DFT results

| crystal | case | functional | remark | result |
|---|---|---|---|---|
| adsorbed HCl on the clean p(2×2)-reconstructed Si0.5Ge0.5(100) surface with buckled dimers | molecularly adsorbed at 0.82 per nm² | rev-vdW-DF2//r²SCAN+rVV10 | the same calculation in r2SCAN+rVV10 missed its lab check; one random arrangement of the alloy; at best metastable, as a reacted form is lower in r2SCAN+rVV10 | E_ad (negative values indicate attraction to the surface) -0.35 eV |
| F2/fluorinated m-HfO2(-111) (18.3 F nm⁻²) | molecularly adsorbed at 0.76 per nm² | ωB97M-V//r²SCAN+rVV10 | not checked against measurements; the surface is metastable, as it has a lower form; at best metastable, as a reacted form is lower in r2SCAN+rVV10 | E_ad (negative values indicate attraction to the surface) -0.18 eV |
| NH3 adsorbed on Ru(0001) precovered with 2.0 CH2CHCHCH2 per nm² | 1.02 nm² cell | optB88-vdW//rev-vdW-DF2 | the same calculation in rev-vdW-DF2 missed its lab check on clean surfaces | adsorption energy, with more negative values meaning stronger binding -0.80 eV; ΔE_ads relative to the clean surface (positive = weaker adsorption) 0.37 eV |
| AlCl3 adsorbed on bare bixbyite-structured Y2O3(111) | molecularly adsorbed at 0.52 per nm² | ωB97M-V//r²SCAN+rVV10 | not checked against measurements; counts from the monomer, though the vapour can be largely dimers; at best metastable, as a reacted form is lower in r2SCAN+rVV10 | E_ad (negative values indicate attraction to the surface) -4.16 eV |
| cyclo[C(CHCH2)CHCHCHCHCH](ads) on Mo(321) | - | rev-vdW-DF2 | this method missed its lab check | adsorption energy, with more negative values meaning stronger binding -3.92 eV; E_f (vs. CH4(g), H2(g)) 4.98 eV |
| SiMe3F adsorbed on α-cristobalite SiO2(101) with 4.9 single silanols per nm² | coverage 0.61 per nm², intact | ωB97M-V//r²SCAN+rVV10 | the same calculation in r2SCAN+rVV10 missed its lab check | E_ad (negative values indicate attraction to the surface) -0.57 eV |
| SiH2Cl2 on bare TiO2 anatase (101) | molecularly adsorbed at 0.86 per nm² | rev-vdW-DF2//r²SCAN+rVV10 | not checked against measurements; at best metastable, as a reacted form is lower in r2SCAN+rVV10 | E_ad (negative values indicate attraction to the surface) -0.59 eV |
| acetic acid adsorbed on Si(100)-(2×1), with one Cl on each dimer atom | molecularly adsorbed at 0.85 per nm² | HSE06-D3//r²SCAN+rVV10 | not checked against measurements | E_ad (negative values indicate attraction to the surface) -0.22 eV |